DFT results

- γ-GeSi2N4, under 2.5 GPa pressure: PET-OMat-S (machine-learned potential) average volume per atom 8.9 Å³ per atom